Computed values

Cu diffusion along the Σ5(310)[001] STGB in fcc Al / r2SCAN meta-GGA (remark: this method missed its lab check) / E_m of the substitutional Cu–Al vacancy pair along [001] 0.72 eV / E_m of the substitutional Cu–Al vacancy pair along [1-30] 0.87 eV / migration energy of the Cu interstitial or interstitialcy along [001] 0.73 eV / migration energy of the Cu interstitial or interstitialcy along [1-30] 1.40 eV